nitrogen diffusion from below toward the Cu(100) surface, the most weakly bound atom of an adsorbed layer of 5.1 N atoms/nm² (3 per cell), with the others left on the surface, from its most stable site 2.15 to 4.3 Å deep to that up to 2.15 Å deep | rev-vdW-DF2 + harmonic transition-state theory (remark: not checked against measurements) | log10 of the rate constant in s⁻¹ (200 °C) 2.8 | log10 of the rate constant in s⁻¹ (300 °C) 4.6 | log10 of the rate constant in s⁻¹ (400 °C) 5.9
normal-density SiO₂ continuous random network generated by bond switching, reaction Si-O + HCl → Si-Cl + H-O of one molecule with one Si-O bond, at one 1.63 Å bond picked for a low product, with the attacked Si bonded to 4 O, and the leaving O to 2 Si at an angle of 130° to the bond | transition-state theory on r2SCAN+rVV10 (remark: not checked against measurements; the glass is a bond-switching model; may be several orders of magnitude too high; rough, as the saddle's unstable mode wasn't resolved; no tunnelling or back reaction) | log10 of the rate constant in s⁻¹ (once the molecule is beside the bond, 25 °C) -6.6 | log10 of the rate per bond in s⁻¹ (in equilibrium with the gas at 1 bar, 25 °C) -8.7
amorphous Hf2Si2O5N2, reaction Si-N + HCl → Si-Cl + H-N of one molecule with one Si-N bond, at one 1.72 Å bond picked as typical, with the attacked Si bonded to 2 O and 2 N, and the leaving N to 3 Si at angles of 109° and 128° to the bond | transition-state theory on r2SCAN+rVV10 (remark: not checked against measurements; a learned potential made the glass; other bonds change too; may be several orders of magnitude too high; the search is unsure in glasses with a metal; includes the molecule's move from another atom, where it may react more easily; the attacked bond doesn't fully break; no tunnelling or back reaction) | log10 of the rate constant in s⁻¹ (once the molecule is beside the bond, 25 °C) 10.5
boron ingress at the (101̄0) face of ruthenium, 1.4 B atoms/nm², from its most stable site up to 2.15 Å deep to that 2.15 to 4.3 Å deep | r2SCAN+rVV10 + harmonic transition-state theory on rescaled rev-vdW-DF2 geometries and vibrations (remark: not checked against measurements; a host atom moved far off its site) | log10 of the rate constant in s⁻¹ (200 °C) -15.3 | log10 of the rate constant in s⁻¹ (300 °C) -10.4 | log10 of the rate constant in s⁻¹ (400 °C) -6.9
hydrogenated amorphous silicon carbide (a-SiC:H, 42 at.% H, Si₄₀C₄₄H₆₀ cell), reaction Si-CH3 + HBr → Si-Br + CH4 of one molecule with one Si-CH3 bond, at one 1.86 Å bond picked as typical, with the attacked Si bonded to 4 C, and the leaving C to 3 H and 1 Si at angles of 107°, 113° and 114° to the bond | transition-state theory on r2SCAN+rVV10 (remark: not checked against measurements; the glass is a bond-switching model; may be several orders of magnitude too high; the highest of 2 saddles; no tunnelling or back reaction) | log10 of the rate constant in s⁻¹ (once the molecule is beside the bond, 25 °C) -15.5 | log10 of the rate per bond in s⁻¹ (in equilibrium with the gas at 1 bar, 25 °C) -25.3
a-SiBCN (8 at.% H, Si₂₈B₂₄N₅₄C₈H₁₀ supercell), reaction B-C + CH3OH → B-OCH3 + H-C of one molecule with one B-C bond, at one 1.65 Å bond picked for a low transition state, with the attacked B bonded to 2 N and 1 C, and the leaving C to 3 B and 1 Si at angles of 103°, 113° and 117° to the bond | transition-state theory on r2SCAN+rVV10 (remark: not checked against measurements; the glass is a bond-switching model; this glass's gap and easiest reactions may be those of defects; may be several orders of magnitude too high; no tunnelling or back reaction) | log10 of the rate constant in s⁻¹ (once the molecule is beside the bond, 25 °C) -11.8 | log10 of the rate per bond in s⁻¹ (in equilibrium with the gas at 1 bar, 25 °C) -11.8
inward diffusion of F at the Ni/Si-terminated NiSi(010) surface, axes b < a < c, 1.7 F atoms/nm², from its most stable site on the surface to that up to 2.15 Å deep | RPBE + harmonic transition-state theory on rescaled rev-vdW-DF2 geometries and vibrations (remark: not checked against measurements; rough, as the saddle is mainly a motion of other atoms; the saddle leads to a state with a displaced host atom) | log10 of the rate constant in s⁻¹ (200 °C) -30.4 | log10 of the rate constant in s⁻¹ (300 °C) -22.9 | log10 of the rate constant in s⁻¹ (400 °C) -17.6
TiSi₂O₆ in the amorphous state, reaction Ti-O + NH3 → Ti-NH2 + H-O of one molecule with one Ti-O bond, at one 1.79 Å bond picked as typical, with the attacked Ti bonded to 4 O, and the leaving O to 1 Si and 1 Ti at an angle of 129° to the bond | transition-state theory on r2SCAN+rVV10 (remark: not checked against measurements; a learned potential made the glass; other bonds change too; the search is unsure in glasses with a metal; includes the molecule's move from another atom, where it may react more easily; the attacked bond doesn't fully break; no tunnelling or back reaction) | log10 of the rate constant in s⁻¹ (once the molecule is beside the bond, 400 °C) -2.6 | log10 of the rate constant in s⁻¹ (once the molecule is beside the bond, 900 °C) 3.9